Simulation summary

compound & space group & system & method & result \\
\hline
HfTiTa2N4 & P2/m & - & SevenNet-0 (machine-learned potential) & shear modulus (Hill average) 85.45 GPa; Young's modulus (Hill average) 234.3 GPa; highest zone-centre vibration of the computed cell 525.2 cm⁻¹; Poisson's ratio (Hill average) 0.371; longitudinal speed of sound in a polycrystal 5.779 km/s; transverse speed of sound in a polycrystal 2.616 km/s \\
InTe (indium monotelluride) & - & two-dimensional structure & PBE+D3 & ionization potential 5.41 eV \\